First-principles data

monoclinic NaLiTiCoO4 (Cm) was studied in DFT-PBEsol (remark: doubtful: it includes the strain energy of another functional's geometry), where its formation energy referenced to the C2/m phases of NaLiCo2O4 and NaLiTi2O4 equals -54.15 meV/atom.